Computed values

compound, space group, case, theory, result
Sr2PbGe2, Cmmm, "(100) facet, 4.0 Å slab", r²SCAN, surface energy per unit area 0.79 J m⁻²
NiAuIn4, P4/mmm, -, r²SCAN, unit-cell edge length a 4.450 Å; c-axis lattice parameter 6.504 Å; crystal density 9.217 g/cm³; average nearest-neighbor distance 2.708 Å; shortest interatomic distance d_min 2.682 Å